Formula & Case & Theory & Remark & log_10 r for barrier crossing from the gas phase (r in s⁻¹ per unoccupied site, p = 1 Torr, T = 100 °C) & log_10 r for barrier crossing from the gas phase (r in s⁻¹ per unoccupied site, p = 1 Torr, T = 200 °C) & log_10 r for barrier crossing from the gas phase (r in s⁻¹ per unoccupied site, p = 1 Torr, T = 300 °C) & log_10 r for barrier crossing from the gas phase (r in s⁻¹ per unoccupied site, p = 1 Torr, T = 400 °C) & lg(k/s⁻¹) for passage over the barrier from the adsorbed state at 100 °C & lg(k/s⁻¹) for passage over the barrier from the adsorbed state at 200 °C \\
\hline
hydroxylated α-cristobalite SiO$_2$(101) (single silanols, 4.9 OH/nm²) & reaction O-Ta(NMe2)4* + H2O2 → O-Ta(NMe2)3(OOH)* + HNMe2 (co-reactant's ligand exchange; following O-H* + Ta(NMe2)5 → O-Ta(NMe2)4* + HNMe2; the grafted Ta is bonded to one O of the surface), cell area 1.63 nm² & transition-state theory on HSE06-D3(BJ)//r2SCAN+rVV10 & r2SCAN+rVV10 missed its lab check on barriers; a lower path may exist & 4.6 & 3.9 & 3.4 & 3.1 & 7.4 & 8.5 \\